Simulation summary

Calculations on half-Heusler BiNiY(110) surface (film thickness 6.8 Å) with DFT-PBEsol yield a computed band-gap energy of 0.00 eV.
Calculations on monoclinic ordered Ta₀.₅Nb₀.₅P(010) surface in Pc (film thickness 4.7 Å) with DFT-PBEsol yield a workfunction of 4.67 eV.
Calculations on trigonal Ga₃P₂As in P3m1 with HSE06@PBE yield a computed min. direct gap of 2.106 eV.
Calculations on a free-standing 2D crystal of InS with DFT (LDA) yield an electron affinity χ of 4.76 eV.